Simulation summary

PET-OMat-S+D3(BJ) (machine-learned potential) predicts that trigonal CdSiMoO6 (P312) (uniaxial strain ε = +2.4% along [1-100]) has an E(ε) − E(0) of 4.160 meV atom⁻¹ and a uniaxial stress (tension positive) of 4.877 GPa. PBE gives tetragonal Na2AgInP2 (P-4m2) a theoretical bandgap of 0.0 eV. SevenNet-l3i5 (machine-learned potential) predicts that tetragonal NaAgPdH4 (P4/nmm) has a highest Γ-point phonon frequency of the simulation cell of 1719 cm⁻¹ and an E − E(I-4m2 ordering) of 5.556 meV atom⁻¹. CHGNet 0.3.0 (machine-learned potential) predicts that rhombohedral Li3Ag3Sn2 (R3m) (uniaxial strain ε = +0.5% along [1-100]) has a volume of 18 Å3/atom. PBE predicts that monoclinic GeSi5N8 (Pm) (biaxial ε∥ = +1.5%, (001) plane) has a hole effective mass (harmonic mean over directions) of 1.080 m_0 and a mean in-plane stress (negative in compression) of 6.204 GPa. r2SCAN predicts that orthorhombic Sr2OCl2 (Cmmm) (under an applied pressure of 3 GPa) has a largest O–ligand distance in the first coordination shell of 2.382 angstrom and a volumetric strain of -5.941 %. PBE gives rhombohedral Li2TaNbO6 (R3) (under an applied pressure of 6 GPa) a volume of 10 Å3/atom. r2SCAN gives a free-standing 2D crystal of Mo2S3Te (-3% in-plane biaxial strain) a CBM depth below vacuum of 3.9 eV. r2SCAN gives Ni2AgSn (F-43m) (remark: doubtful: it includes the strain energy of another functional's geometry) an E_form of 0.2 eV atom⁻¹. BLYP predicts that rhombohedral PbMg3S4 (R3m) has an average electron effective mass of 0.84 m_0. PBEsol gives monoclinic InGa2Al3As6 (Cm) a mean bond length between the As site and its 4 nearest neighbours of 2.488 angstrom. HSEsol gives orthorhombic Pb2ScSbO6 (Amm2) a theoretical bandgap of 2.3 eV.